C20H10BF2N3S4 [P-1], N vacancy, site 2i at 0.26 0.86 0.28, in equilibrium with the phases into which the crystal would decompose / r2SCAN+rVV10 with HSE06 band edges / formation energy with the Fermi level at midgap: 1.82 eV
InSb, Sb interstitial (Sb_i) / r2SCAN+rVV10 with HSE06 band edges / unpaired electron number in the q = +1 state: 0.00 / unpaired electron number in the q = 0 state: 1